Task: estimate the hybrid DFT (HSE06) result for the point defect Ga_Al in α-Al2O3 (charge +1, spin 1/2, about C1 symmetry, nucleus: O with 3 Al at 1.85 to 2.03 Å, with the most spin).
Answer: ¹⁷O hyperfine coupling (A_xx + A_yy + A_zz)/3 -48.8 MHz, electron–nuclear dipolar coupling constant T for ¹⁷O (A∥ = A_iso + 2T) -94.6 MHz, oxygen-17 quadrupole coupling constant (QCC) -10.3 MHz, η 0.25, spin-up minus spin-down electron count in the atom's Voronoi cell 0.593 electrons and local s-channel spin population (PAW-sphere projection) 0.010 electrons

Q: What does PBEsol on HSE06 geometries give for the point defect Cu_Ge in argutite (GeO2) (charge -1, spin 1, about D2h symmetry, nucleus: O with 2 Ge at 1.84 to 1.86 Å and 1 Cu at 1.94 Å, 1.94 Å from the atom with the most spin, mean of 4 alike)?
A: The ¹⁷O hyperfine coupling (A_xx + A_yy + A_zz)/3 is -28.9 MHz, the electron–nuclear dipolar coupling constant T for ¹⁷O (A∥ = A_iso + 2T) is -12.5 MHz, the oxygen-17 quadrupole coupling constant (QCC) is 8.22 MHz and the spin-up minus spin-down electron count in the atom's Voronoi cell is 0.146 electrons.

Q: What does DD-PBE0 on HSE06 geometries give for Va_Si-H_i in sinoite (Si2N2O) (charge -2, spin 1/2, about C1 symmetry, nucleus: O with 2 Si at 1.62 to 1.63 Å, 2.7 Å from the atom with the most spin)?
A: The ¹⁷O hyperfine coupling (A_xx + A_yy + A_zz)/3 is -2.73 MHz, the electron–nuclear dipolar coupling constant T for ¹⁷O (A∥ = A_iso + 2T) is -1.82 MHz, the oxygen-17 quadrupole coupling constant (QCC) is -5.29 MHz and the spin-up minus spin-down electron count in the atom's Voronoi cell is 0.008 electrons.

Q: What does r2SCAN on HSE06 geometries give for the point defect N_O in monoclinic ZnGaInO4 (space group No. 10) (Ga and Zn ordered in rows, charge 0, spin 1/2, on the O site with 2 Ga and 2 Zn at a mean 2.03 Å, about Cs symmetry, nucleus: O with 1 Ga at 1.95 Å and 3 In at 2.20 to 2.22 Å, 2.83 Å from the atom with the most spin, mean of 2 alike) (remark: in a test radical the isotropic part was over 25% off the all-electron value)?
A: The ¹⁷O hyperfine coupling (A_xx + A_yy + A_zz)/3 is -6.76 MHz and the electron–nuclear dipolar coupling constant T for ¹⁷O (A∥ = A_iso + 2T) is -4.50 MHz.